[r²SCAN] NbAl4 (R-3m): volume = 16.7 Å³ per atom
[r²SCAN] Rb3AuC4N4 (R3c): density = 3.468 g/cm³, mean distance to the nearest neighbour = 1.694 Å, lattice constant a = 10.09 Å, lattice constant c = 18.18 Å, mean distance from Rb to its 10 nearest neighbours = 3.248 Å
[r²SCAN] Sn4S3Se (Pmmm): density = 5.374 g/cm³, mean distance to the nearest neighbour = 2.906 Å, lattice constant a = 4.134 Å, lattice constant b = 5.877 Å, lattice constant c = 8.268 Å, mean distance from Sn to its 6 nearest neighbours = 2.928 Å
[r²SCAN] La2Sc3In2N7 (R3m), on the lattice of Y2Sc3In2N7: calculated band gap = 0.73 eV
[GGA-PBEsol] niobium tungsten oxide (Nb3WO8) (Pm-3m), [111] axis strained uniaxially by +1.6%: density of states within about 0.4 eV of the Fermi level = 1.040 states/eV per atom, energy relative to the unstrained cell = 0.866 meV/atom, uniaxial stress, positive in tension = 2.266 GPa
[optB88-vdW] silver tin fluoride (AgSnF6) (P-1): density of states within about 0.2 eV of the Fermi level = 0.600 states/eV per atom
[GGA-PBEsol] TiRuZnSn (I-4m2): formation energy = -0.27 eV per atom
[HSE] Ta4C3O (Pm-3m): density of states within about 0.4 eV of the Fermi level = 0.307 states/eV per atom
[PET-OMat-S (machine-learned potential)] cadmium nitride (CdN6) (C2) (remark: without LO-TO splitting): highest zone-center phonon = 2244 cm⁻¹
[AM05] intermetallic Mg3Ir2Cu (Cmmm): formation energy = -0.17 eV per atom
[r²SCAN] Sr3As2 (strontium arsenide) (P-3m1) (remark: doubtful: it relaxed to a cell whose proportions differ from the given one's by over 8%): volume = 33.6 Å³ per atom
[SevenNet-l3i5 (machine-learned potential)] intermetallic LiZrPdIn (F-43m): shear modulus (Hill average) = 25.75 GPa, Young's modulus (Hill average) = 71.54 GPa, elastic constant C11 = 125.4 GPa, elastic constant C12 = 98.35 GPa, elastic constant C44 = 39.56 GPa, Poisson's ratio (Hill average) = 0.389